Simulation summary

gaseous SnMe3I⁻ (doublet, anion of: iodotrimethyltin) was studied in ωB97X-D3(BJ), where its Hirshfeld charge q(Sn) equals 0.26 e, its Hirshfeld charge q of the least positively charged methyl ligand equals -0.25 e, its highest Hirshfeld charge on any one methyl ligand equals -0.23 e, its Hirshfeld charge q(I) equals -0.54 e, its net Hirshfeld spin population at the Sn site equals 0.52 and its lowest Hirshfeld spin population among the CH3 ligands equals 0.04.

A defect pair of H at an interstitial site and the N vacancy in wurtzite AlN in P6₃mc (charge +1, spin 1/2, about C1 symmetry, nucleus: Al with 3 N at 1.85 to 1.89 Å, with the most spin) was studied in DD-PBE0 on HSE06 geometries (remark: this charge is never the stable one; the isotropic part lacks core polarization), where its ²⁷Al Fermi contact coupling A_iso equals 240 MHz and its ²⁷Al anisotropic hyperfine constant b (A∥ = a + 2b) equals 22.6 MHz.

Within transition-state theory on rev-vdW-DF2//r2SCAN+rVV10, the reaction [C2F3O2]* + Mo(CO)6 → [C2F3O2]Mo(CO)5* + CO at a full inhibitor layer of CF3COOH (bound by CF3COOH + NH2* → C2O2F3* + NH3; 3.4 per nm²), less one molecule per cell, on amorphous Si3N4 with 4.3 NH2 and 4.3 NH per nm² (1.16 nm² cell, gas at 10 Pa) (remark: not checked against measurements; its edge-sharing tetrahedra may be unusually reactive; one patch of a glass that a learned potential made; the slab has a lower form; with estimated vibrations) is found to have a k_B T² d ln k/dT for the reaction from the adsorbed state at 250 °C of 1.49 eV, a log10 of the rate constant from the adsorbed state in s⁻¹ at 250 °C of -1.5, a log10(k_rev/s⁻¹) at 250 °C of 8.1 and a log10 of the reactive sticking probability at 250 °C of -13.9.

the gas-phase DEA reaction e⁻ + CuH → Cu + H⁻ was studied in PBE0-D3(BJ)//ωB97X-D3(BJ) (remark: not checked against measurements), where its reaction threshold energy from thermochemistry at 0 K equals 1.97 eV.

gaseous WCl5 (10 Pa mixed with 100 Pa of N₂) was studied in ωB97M(2)//PBE0-D3(BJ) (remark: not checked against measurements; spin-orbit coupling is treated only roughly; a ground state's spin is unsure), where its common logarithm of the equilibrium monomer content at 100 °C, as a fraction of formula units equals 0.0, its common logarithm of the equilibrium monomer content at 200 °C, as a fraction of formula units equals 0.0, its common logarithm of the equilibrium monomer content at 300 °C, as a fraction of formula units equals 0.0 and its common logarithm of the equilibrium monomer content at 400 °C, as a fraction of formula units equals 0.0.

A Zn atom (bonded to 4 O at 1.91 to 2.05 Å) in non-crystalline Ga-Zn oxide of metal composition Ga:Zn = 1:5 (defect-free quenched configuration #1) was studied in HSE06 on r2SCAN geometries (remark: such values missed their lab check; a learned potential made the glass; the sign means little, as η is near 1), where its ⁶⁷Zn quadrupolar coupling constant C_Q equals 23.5 MHz.

Within transition-state theory on rev-vdW-DF2//r2SCAN+rVV10, the reaction H2(g) → H* + H* (dissociative adsorption; H goes to the N rest atom and H to the Ga adatom) at an adatom and the nearest rest atom (bare Ga and bare N) on clean GaN(000-1)-2×2 with Ga adatoms (1.05 nm² cell) (remark: r2SCAN+rVV10 missed its lab check on barriers) is found to have a log₁₀ of the rate of crossing the barrier from the gas, per free site, in s⁻¹, at p = 1 Torr and T = 700 °C of 2.5, a log₁₀ of the rate of crossing the barrier from the gas, per free site, in s⁻¹, at p = 1 Torr and T = 900 °C of 2.7 and a log₁₀ of the rate of crossing the barrier from the gas, per free site, in s⁻¹, at p = 1 Torr and T = 1100 °C of 2.9.

Within transition-state theory with Eckart tunneling on r2SCAN-D4//ωB97X-D3(BJ), gas-phase ligand exchange between TiBr₄ and Al(CH₃)₃ to form Ti(CH₃)Br₃ and Al(CH₃)₂Br (remark: not checked against measurements; overstated, as the saddle lies below the reactants) is found to have a log10 of the high-pressure-limit rate constant (cm³ molecule⁻¹ s⁻¹) at 100 °C of -15.7, a log10 of the high-pressure-limit rate constant (cm³ molecule⁻¹ s⁻¹) at 200 °C of -15.5, a log10 of the high-pressure-limit rate constant (cm³ molecule⁻¹ s⁻¹) at 300 °C of -15.3 and a log10 of the high-pressure-limit rate constant (cm³ molecule⁻¹ s⁻¹) at 400 °C of -15.1.